DFT-PBEsol run on half-Heusler ZrCoBi, -0.75% [110] uniaxial strain finished: average volume per atom = 19 Å³ per atom